Calculated properties

A15 Nb$_3$Al (#223), $\mathrm{V_{Nb}}^{0}$ center, 32-atom cell by SCAN → density of states within about 0.4 eV of the Fermi level 1.078 states/eV per atom
Mo2CuAl5 (P4/mmm) by r2SCAN meta-GGA → density of states within about 0.4 eV of the Fermi level 0.125 states/eV per atom
Cd$_3$SSe$_2$ (#71), (001) slab, 5.9 Å film by DFT (PBEsol) (remark: doubtful) → work function 4.99 eV
TaPt$_3$S$_2$Se$_6$ (#6), $\mathrm{V_{Pt}}^{0}$ center (next to 2 S, 4 Se and 2 Ta), 36-atom cell, from the pure elements by PBE+D3(BJ) (remark: doubtful) → defect formation energy 1.88 eV
TiSi (#65), (010) slab, 8.3 Å film by revPBE → density of states within about 0.2 eV of the Fermi level 0.901 states/eV per atom
IrCo6 (R-3) by WC → computed band gap 0.00 eV
K3ZnHg2Sb3 (R32) by revPBE+D3(BJ) → density of states within about 0.4 eV of the Fermi level 0.057 states/eV per atom, energy of mixing from KHgSb and KZnSb in the P-6m2 structure 2.945 meV/atom
BaSrRu$_2$O$_6$ (#38), $\mathrm{V_{O}}^{0}$ center (site 3 of 4), 30-atom cell by DFT (PBEsol) → largest shift of a host atom 0.098 Å
Sn2S3Se (R-3m) by DFT (PBEsol) → hole mass (harmonic mean over directions) 0.662 m_e, shear modulus (Hill average) 25.54 GPa, Young's modulus (Hill average) 63.06 GPa, elastic constant C11 74.67 GPa, elastic constant C12 21.52 GPa, elastic constant C13 19.51 GPa
wurtzite CuCl (P63mc) by DFT (PBEsol) → lattice constant a 3.732 Å, lattice constant c 6.207 Å, density 4.390 g/cm³, mean distance to the nearest neighbour 2.284 Å, shortest distance between two atoms 2.284 Å; vs measured: a = 3.91, c = 6.42 Å (wurtzite, high-temperature phase); CuCl (nantokite, F-43m): density 4.14 g/cm³ (measured specific gravity)
Sb4Se3Te3 (C2/m) by SevenNet-0 (machine-learned potential) → energy of formation -0.21 eV/atom
MgSiO$_3$, (100)-oriented slab, about 10 Å thick (on the ordered crystal's own axes), with Ti for the outermost Si by DFT (PBEsol) → ionization energy 6.87 eV